Calculated properties

ZnTe (space group #166), isolated sheet, 1L nanosheet by PBEsol+D3(BJ) => ionization energy 5.12 eV; vs experiment: ZnTe (phase not stated): ionisation energy 5.76 eV (photothreshold)
Sc6RuCo (space group #139) by AM05 => net moment 0.00 μB/atom
W4Mo3(001) surface (space group #12), 10.4-Å-thick slab by BEEF-vdW => density of states within about 0.2 eV of the Fermi level 0.885 states/eV per atom
MnFe2Ni3(110) surface (space group #38), 4.9-Å-thick slab by HSE06 => calculated band gap 0.00 eV
RuCoNi2(11-20) surface (space group #166), 7.6-Å-thick slab by PBEsol => density of states within about 0.2 eV of the Fermi level 1.556 states/eV per atom, spin polarisation near the Fermi level -37.09 %, largest spin moment on one atom 1.927 μB
rutile MgF2(100) surface, 13.9-Å-thick slab by r²SCAN+D4 => electron affinity 2.44 eV
RbScS2 (space group R-3m), (11-20) surface, 11.4 Å film by HSE06 => mean distance to the nearest neighbour 2.694 Å, distance between the film's outermost nuclei 10.71 Å, shortest distance between two atoms 2.430 Å
Sc3Ru2Ni (space group #123), neutral interstitial H (H_i), 24-atom simulation cell, with respect to the elemental phases by PET-OMat-S (machine-learned potential) => defect formation energy -0.53 eV
Ba2LaNbO6 (space group #12), S dopant on an O site (SO) (5-fold site), substitution level 1/24 by HSE06 => substitution energy 2.81 eV
Ca5Ag4Zn (space group P4/mmm) by PBEsol => volume 24.0 Å³/atom
ZrCoC (space group #189) by PBEsol (remark: without LO-TO splitting) => top optical phonon 500 cm-1
MgRhSi2(010) surface (space group #63), 17.9-Å-thick slab by LDA => work function 3.79 eV